Computed values

r2SCAN+rVV10 run on CdZnSn2Sb4 (I-4, no. 82) finished: κ-weighted median phonon MFP (r2SCAN, BTE, 300 K) = 203.5 nm, fractional four-phonon contribution to the inverse lifetime of heat-carrying phonons at room temperature from Boltzmann transport theory at the r2SCAN level = 18.8 %
DFT-HSE06 run on YZnAsO (P4/nmm, no. 129) finished: lattice thermal conductivity along the a axis at room temperature from the Boltzmann transport equation with HSE06 = 6.53 W/(m K), lattice thermal conductivity along the b axis at room temperature from the Boltzmann transport equation with HSE06 = 6.53 W/(m K), c-axis lattice thermal conductivity at room temperature from the Boltzmann transport equation with HSE06 = 2.89 W/(m K), mean free path above which phonons carry half of the heat at room temperature (Boltzmann transport, HSE06) = 15.7 nm, Tr(κ_L)/3 of the isotope-pure crystal at room temperature from the phonon Boltzmann equation with HSE06 = 5.34 W/(m K), τ_4ph⁻¹/τ_tot⁻¹ for heat-carrying phonons at room temperature (HSE06, Boltzmann equation) = 8.2 %
DFT-HSE06 run on Mn3OF5 (Cmmm) finished: calculated minimum vertical gap between the valence and conduction bands = 2.35 eV
Boltzmann equation in r2SCAN+rVV10 run on Ag2GaAlTe4 (I-4, no. 82) finished: relative coherence contribution to the lattice thermal conductivity at room temperature (BTE, r2SCAN) = 5.04 %, ratio of maximum to minimum directional lattice thermal conductivity at room temperature from the Boltzmann transport equation with the r2SCAN functional = 1.08, smallest principal value of the lattice thermal conductivity tensor at room temperature from the Boltzmann transport equation with r²SCAN = 1.51 W/(m K), average phonon broadening relative to mode frequency at room temperature from the BTE with the r2SCAN functional = 2.90 %, r2SCAN BTE lattice thermal conductivity at room temperature, averaged over x, y and z = 1.59 W/(m K)
DFT-r2SCAN run on ReAlGe (P4/nmm, no. 129) finished: volume per atom = 14 Å³ per atom
r2SCAN+rVV10 run on CsHg3Bi (Cmcm), (101) surface finished: workfunction = 3.4 eV
DFT-r2SCAN run on Rh3Cu (R-3m, no. 166) finished: incompressibility = 247 GPa
HSE06 with spin-orbit coupling run on Hg2CdZnS4 (I-42m, no. 121) finished: calculated electronic band gap = 1.4 eV
AMSET (on r2SCAN's bands) run on PbHfS3 (Pnma, no. 62) finished: electron drift mobility in the photodiode = 20.1 cm²/Vs, photodiode hole mobility μ_h = 13.9 cm²/Vs
r2SCAN+DMFT at 600 K, paramagnetic, with an assumed rate for phonons run on CuIrO4 (Cmmm) (remark: with mostly assumed scattering) finished: DMFT-calculated specific electrical resistance at 600 K = 213 μΩ cm, thermopower at 600 K from DMFT = 24.1 μV/K
DFT-r2SCAN run on Ti5Ni3 (P4/mmm, no. 123) finished: calculated electronic band gap = 0.0 eV
DFT-r2SCAN run on NaGeIO6 (P312, no. 149) finished: density ρ = 4.72 g/cc, formation energy with respect to competing phases = 11 meV atom⁻¹, cohesive energy = 3.71 eV/atom
DFT-r2SCAN run on Sc4RhIn (F-43m) finished: modulus of rigidity (G) = 37 GPa, Young's modulus (Y) = 97 GPa
DFT-r2SCAN run on ScZrAs2 (R-3m), spin-orbit: if heavy finished: phonon-limited resistivity at room temperature along the most conductive direction (r2SCAN, with any spin-orbit correction) = 23.78 μΩ cm, resistivity along the most resistive direction divided by that along the least resistive (r²SCAN, any spin-orbit correction included) = 1.10, phonon contribution to the resistivity at 77 K from Ziman's formula with the r2SCAN functional and any spin-orbit coupling (SOC) correction = 3.52 μΩ cm, temperature coefficient of the phonon-limited resistivity at room temperature = 0.367 % per K, r2SCAN Drude scattering time τ of electrons at room temperature, including any SOC correction = 8.2 fs, ħω_p (r2SCAN, incl. any SOC correction) = 4.92 eV
DFT-r2SCAN run on CaRhSi2 (Cmcm, no. 63) finished: ω_max(Γ) without LO-TO splitting = 430 cm⁻¹, frequency of the lowest-lying optical mode = 32 cm⁻¹, frequency of Ca vibrating in phase with its periodic images = 177.3 cm⁻¹
DFT-r2SCAN run on MgTaN2 (I41/amd) finished: density ρ = 9.53 g/cc, formation energy with respect to competing phases = 72 meV atom⁻¹, cohesive energy = 6.10 eV/atom, DOS at E_F = 0.20 per eV per atom
DFT-r2SCAN run on γ-magnesium orthogermanate finished: κ_L along the highest-κ direction at room temperature (r2SCAN, BTE) = 34.30 W/(m K)
Slack's formula on r2SCAN's elastic constants run on Zr3GeO8 (P-43m) finished: lattice thermal conductivity at room temperature from the Slack model = 11.0 W/(m K)
r2SCAN+rVV10 run on YCuIn (P-62m, no. 189) finished: incompressibility = 86 GPa
DFT-r2SCAN run on LaO(O2) (Cmcm, no. 63) finished: modulus of rigidity (G) = 38 GPa, Young's modulus (Y) = 101 GPa
DFT-r2SCAN run on Ti8N5 (P-4m2, no. 115) finished: formation enthalpy = -1.6 eV/atom
r2SCANh run on stannite CZGeS finished: formation enthalpy = -0.6 eV/atom
AMSET without the carriers' screening of phonons (r2SCAN's bands fitted to HSE06's, with spin-orbit coupling) run on CdInAlTe4 (I-4, no. 82) finished: polar optical phonon (POP) fraction of intrinsic electron scattering at 900 K = 96 %, thermoelectric power factor (PF) anisotropy ratio, best/worst axis, with electron doping optimised for the best axis (AMSET, T = 900 K) = 6.4, peak n-type thermoelectric power factor S²σ at 900 K along the most favorable axis, from AMSET = 20.8 μW/(cm K²), electrical conductivity σ calculated with AMSET for 10¹⁹ cm⁻³ electron doping at 900 K = 24 S/cm, AMSET-calculated mobility at 900 K for an electron concentration of 10¹⁹ cm⁻³ = 15 cm²/Vs
HSE06+D3 run on wurtzite indium monophosphide finished: magnetic moment per atom = 0.0 μB/atom
r2SCAN+U run on juangodoyite Na2Cu(CO3)2 finished: modulus of rigidity (G) = 21 GPa, Young's modulus (Y) = 56 GPa
r2SCAN+rVV10 run on RbIn2As2 (C2/m, no. 12), (20-1)-oriented surface finished: workfunction = 4.4 eV
Boltzmann equation in r2SCAN run on Sc2O2Se (P-3m1, no. 164), temperature: 300 finished: r2SCAN BTE lattice thermal conductivity at room temperature, averaged over x, y and z = 12.30 W/(m K), lowest directional κ_L at room temperature (r2SCAN) = 10.93 W/(m K), ratio of maximum to minimum directional lattice thermal conductivity at room temperature from the Boltzmann transport equation with the r2SCAN functional = 1.19, average phonon broadening relative to mode frequency at room temperature from the BTE with the r2SCAN functional = 1.42 %, relative coherence contribution to the lattice thermal conductivity at room temperature (BTE, r2SCAN) = 1.24 %
the Boltzmann equation for a metal (on r2SCAN's electron-phonon coupling, with PBEsol's spin-orbit correction) run on TaWC (P3m1, no. 156) finished: r2SCAN electron mean free path at room temperature, including any spin-orbit correction = 9.4 nm, intrinsic (phonon-limited) resistivity ρ at room temperature = 12.69 μΩ cm, line resistivity at 8 nm linewidth and 300 K (square cross-section, r2SCAN with any spin-orbit coupling correction) = 24.5 μΩ cm, r2SCAN Drude scattering time τ of electrons at room temperature, including any SOC correction = 11.7 fs, resistivity along the most resistive direction divided by that along the least resistive (r²SCAN, any spin-orbit correction included) = 1.27, phonon-limited resistivity at room temperature along the most conductive direction (r2SCAN, with any spin-orbit correction) = 10.88 μΩ cm
DFT-r2SCAN run on Fe4AlGe (C2/m, no. 12), (010)-oriented surface finished: workfunction = 4.5 eV
Boltzmann equation in r2SCAN, with S's mass set to 79 run on ordered ZnSe0.25S0.75 (P-43m, no. 215), temperature: 300, mass of: S, mass: 79.0 finished: share of κ_lat due to interband phonon tunnelling at room temperature (r2SCAN, Boltzmann equation, mass substitution on one element) = 1.77 %, four-phonon contribution to the total scattering rate of heat-carrying phonons at room temperature with one element's mass modified (BTE, r2SCAN) = 15.5 %, phonon MFP at 50% κ_L accumulation at room temperature from the r2SCAN BTE with the atomic mass of one element modified = 105.1 nm, lattice thermal conductivity along the a axis at room temperature from the Boltzmann transport equation in r2SCAN with the atomic mass of one element changed = 20.34 W/(m K), b-direction κ_ph at room temperature from the Peierls–Boltzmann equation at the r²SCAN level, with one element assigned a different atomic mass = 20.34 W/(m K), phonon thermal conductivity in the c direction at room temperature from the BTE with r2SCAN force constants and one element assigned a different mass = 20.34 W/(m K)
MPB, on r2SCAN with the gap of HSE06 run on BaCaGe (Pnma) finished: short-wavelength limit of anomalous group-velocity dispersion in a waveguide = 2199 nm
DFT-r2SCAN run on Ta2V3Ge (P63/mmc, no. 194), (21-30)-oriented surface finished: E_surf = 2.6 J/m2